DFT results

formula, symmetry, system, functional, C s contribution to the DOS at the Fermi level of the freestanding layer [%], proportion of carbon p states in the Fermi-level density of states of the isolated monolayer [%], Y s contribution to the DOS at the Fermi level of the freestanding layer [%], monolayer Y(d) PDOS fraction at E_F [%]
Y3C2, "P-3m1, no. 164", orbitals: C Y, r2SCAN+D4, 1, 8, 21, 65